Computed values

1. orthorhombic Sr2HfTiO6 [#25]: PBEsol lattice constant a 4.022 Å, lattice constant b 7.947 Å, lattice constant c 4.079 Å, density 6.338 g/cm³, mean distance to the nearest neighbour 2.087 Å